Simulation summary

Ti3VC2Sb2(11-20) surface in P3m1, 6.4-Å-thick slab | PBEsol | DOS near EF (about ±0.2 eV): 0.614 states/eV per atom
Sr2Au2Bi(110) surface in Cmmm, 4.5-Å-thick slab | HSE06 | DOS near EF (about ±0.2 eV): 0.235 states/eV per atom
LaCu2P2(11-20) surface in P-3m1, 7.9-Å-thick slab | HSE06 | DOS near EF (about ±0.2 eV): 0.397 states/eV per atom
WPd5Cu4(110) surface in P4/mmm, 7.9-Å-thick slab | PBEsol | DOS near EF (about ±0.2 eV): 0.755 states/eV per atom